With TASK, we obtain for C18H8Se4 [#14] (on the lattice of C18H8S4) a hole eff. mass (directional harmonic avg.) of 1.109 m₀.

Calculations on C3H6N10O3 [#1] (at 8 GPa) with optB88-vdW yield a hole eff. mass (directional harmonic avg.) of 1.827 m₀.

Calculations on Cd5OTe4 [#119] (-3.6% uniaxial strain along [001], other dimensions held) with GGA-PBEsol yield a hole eff. mass (directional harmonic avg.) of 0.656 m₀, an E(ε) − E(0) of 6.665 meV atom⁻¹ and a uniaxial normal stress (compression negative) of -2.042 GPa.

Calculations on C10F8N2 [P21/c] with MS-PBEl (remark: doubtful) yield a hole eff. mass (directional harmonic avg.) of 2.900 m₀.

Calculations on α-PbO2-type MgH2 (+1.6% uniaxial strain along [010], other dimensions held) with r²SCAN yield a hole eff. mass (directional harmonic avg.) of 1.195 m₀, an E(ε) − E(0) of 0.576 meV atom⁻¹ and a uniaxial normal stress (compression negative) of 1.451 GPa.

Calculations on Ba4Zn2PNAs2 [#6] (-1.5% biaxial strain in the (001) plane, other dimensions held) with GGA-PBEsol yield a hole eff. mass (directional harmonic avg.) of 0.264 m₀, an E(ε) − E(0) of 4.122 meV atom⁻¹ and an average of the two in-plane principal stresses (tension taken as positive) of -1.568 GPa.

With optB88-vdW, we obtain for C4H9PO4Se [#7] a hole eff. mass (directional harmonic avg.) of 1.610 m₀.

Calculations on Na3BrI2 [#44] with MS-PBEl (remark: doubtful) yield a hole eff. mass (directional harmonic avg.) of 2.225 m₀.

Calculations on CuZnHgBSe4 [#82] (+1% uniaxial strain along [100], other dimensions held) with GGA-PBEsol (remark: doubtful: the gap is so narrow that the bands may be inverted) yield a hole eff. mass (directional harmonic avg.) of 0.181 m₀.

With MGGAC, we obtain for Mg2HfZrN4 [#10] a hole eff. mass (directional harmonic avg.) of 0.500 m₀.

With GLLB-SC, we obtain for MgCdZn4Se6 [P3m1] (-0.75% uniaxial strain along [1-100]) a hole eff. mass (directional harmonic avg.) of 0.466 m₀.

Calculations on In4S2Se3Te [Pm] with HLE17 (remark: doubtful) yield a hole eff. mass (directional harmonic avg.) of 0.599 m₀.

With GGA-PBEsol, we obtain for Mg4SSe2Te [#121] a hole eff. mass (directional harmonic avg.) of 0.635 m₀.

Calculations on Be2HgZnTeSe3 [Cm] (-1.6% biaxial strain in the (001) plane) with GGA-PBEsol yield a hole eff. mass (directional harmonic avg.) of 0.255 m₀, an E(ε) − E(0) of 4.063 meV atom⁻¹ and an average of the two in-plane principal stresses (tension taken as positive) of -1.802 GPa.

With mBJ, we obtain for PbZrO3 [#38] (+3% shear strain between [100] and [010]) a hole eff. mass (directional harmonic avg.) of 0.711 m₀.

Calculations on tellurite (TeO2) (at 6 GPa) with vdW-DF2 (remark: doubtful) yield a hole eff. mass (directional harmonic avg.) of 0.856 m₀.

Calculations on Al8PAs3Sb4 [#5] (+0.75% uniaxial strain along [010]) with r²SCAN yield a hole eff. mass (directional harmonic avg.) of 0.333 m₀, an E(ε) − E(0) of 0.308 meV atom⁻¹ and a uniaxial normal stress (compression negative) of 0.524 GPa.

With r²SCAN, we obtain for Na2InBiI6 [#146] (-1% biaxial strain in the (0001) plane) a hole eff. mass (directional harmonic avg.) of 0.427 m₀.

With GGA-PBEsol, we obtain for Cd3Mg2S4Se [#44] a hole eff. mass (directional harmonic avg.) of 0.457 m₀.

With GGA-PBEsol, we obtain for Be2Zn3SSe4 [#160] a hole eff. mass (directional harmonic avg.) of 0.337 m₀.

With r²SCAN, we obtain for SrPdP2O6 [#146] (remark: doubtful) a hole eff. mass (directional harmonic avg.) of 4.504 m₀.

With r2SCAN+rVV10, we obtain for C6H23N3NiO7Te [#2] a hole eff. mass (directional harmonic avg.) of 6.935 m₀ and a largest local magnetic moment (spin contribution) of 1.638 μB.

Calculations on Ca2AgBiSe4 [#10] with AM05 yield a hole eff. mass (directional harmonic avg.) of 0.389 m₀.

Calculations on CBr4 phase II with rev-vdW-DF2 yield a hole eff. mass (directional harmonic avg.) of 4.871 m₀.